Computed values

| crystal | space group | system | functional | remark | result |
|---|---|---|---|---|---|
| CaInAlF6 | P312 | neutral H interstitial, 27-atom cell | DFT (LDA) | - | net spin magnetisation per cell 1 Bohr magnetons; largest on-site spin moment 0.328 Bohr magnetons |
| tetragonal Rb₂NaHgF₆ | #87 | - | r2SCAN+SOC | doubtful: it includes the strain energy of another functional's geometry | E_f -2.34 eV/atom |
| tetragonal ZrAl₂Si | #139 | (100)-oriented surface, 9.6 Å thick | MS-PBEl | - | surface energy 1.58 J m-2 |
| orthorhombic CdTe | #62 | (001)-oriented surface, 11.5 Å thick | DFT-r2SCAN | - | surface energy 0.14 J m-2 |
| MoPtPd | Imm2 | - | DFT-PBEsol | - | electronic DOS in a window of about ±0.2 eV centered on the Fermi energy 0.655 states/eV per atom; average Fermi velocity 4.739 10⁵ m/s |
| orthorhombic La₂Pd₄Ga₃Si | #21 | neutral point defect V_Pd (site 3 of 3), periodic cell with 30 atoms | DFT-r2SCAN | - | avg. 1NN radial relaxation around the defect (+ outward, − inward) -0.328 angstrom; maximum host-atom displacement 0.720 angstrom |
| monoclinic Sn₂Zr₃Se₈ | #12 | (110)-oriented surface, 6.7 Å thick | HISS | doubtful: it includes the strain energy of another functional's geometry | surface energy 0.37 J m-2 |
| chalcopyrite CuAlSe₂ | - | point defect Sb_Se, site fraction 1/16 | DFT-r2SCAN | - | lattice constant a 5.605 angstrom; cell parameter along the c axis 11.19 angstrom; ⟨d⟩ from the doped site to its 4 NNs 2.548 angstrom; atomic volume change ΔΩ/Ω0 1.627 % |